Simulation summary

| formula | symmetry | case | functional | work function Φ [eV] |
|---|---|---|---|---|
| Pt2CuIn4 | R-3m | (10-11) surface, 7.4 Å film | HSE06 | 4.05 |